Within r²SCAN, RaSbO2Br in Cmcm is found to have a per-atom electron population of the occupied Br(4p) states of 5.8 and a DOS-weighted average of E − E_VBM over occupied Br 4p states of -2.22 eV.
Within r²SCAN, Ni3Zn in Pmmn is found to have a per-atom electron population of the occupied Ni(3d) states of 8.9, an occupied Ni 3d band center relative to the Fermi level of -2.03 eV, a per-atom electron population of the occupied Zn(3d) states of 10 and an occupied Zn 3d band center relative to the Fermi level of -7.36 eV.
monoclinic PtCu5Zn4 in C2/m was studied in r²SCAN, where its per-atom electron population of the occupied Pt(5d) states equals 9.3, its occupied Pt 5d band center relative to the Fermi level equals -3.68 eV, its per-atom electron population of the occupied Cu(3d) states equals 9.8, its occupied Cu 3d band center relative to the Fermi level equals -3.26 eV, its per-atom electron population of the occupied Zn(3d) states equals 10 and its occupied Zn 3d band center relative to the Fermi level equals -7.76 eV.
Within r²SCAN, TiPt4In in Cmcm is found to have a per-atom electron population of the occupied In(5p) states of 2.0 and an occupied In 5p band center relative to the Fermi level of -3.58 eV.